{"formula": "Sr2InRuO6", "sg": "P21/c", "xc": "r2SCAN", "elastic constant (C44) [GPa]": 76.2, "elastic constant (C55) [GPa]": 71.3, "elastic constant (C66) [GPa]": 73.6, "elastic constant (C15) [GPa]": -3.3, "elastic constant (C25) [GPa]": 1.6, "elastic constant (C35) [GPa]": -0.5}